Simulation summary

Al3InP4 (space group P-43m), +0.5% biaxial strain in the (001) plane by PBEsol -> calculated minimum direct energy gap 1.587 eV
TiNbW2S4Se4 (space group P-6m2, no. 187) by PBE+D3(BJ) -> mean atomic volume 19.1 Å^3/atom
Bi4Se3 (space group R-3m, no. 166) by PBEsol -> K_0 43 GPa
Ga5AlP6 (space group C222, no. 21), biaxial ε_∥ = +1.2%, (001) plane by PBEsol -> conduction-band effective mass 0.31 m_0